Q: What does rev-vdW-DF2 give for solid Mn(C17H29)(C13H23) (C17H29 has SMILES CC(C)(C)c1cc(C(C)(C)C)[c-](C(C)(C)C)c1, C13H23 has SMILES C=C(C=C([CH2-])C(C)(C)C)C(C)(C)C) (molecular crystal, space group P21/c, 4 formula units per primitive cell)?
A: The mean r(Mn–C) is 2.300 Å, the shortest intermolecular H···H distance is 2.10 Å, the closest intermolecular C···H contact is 2.73 Å and the shortest intermolecular C···C distance is 3.58 Å.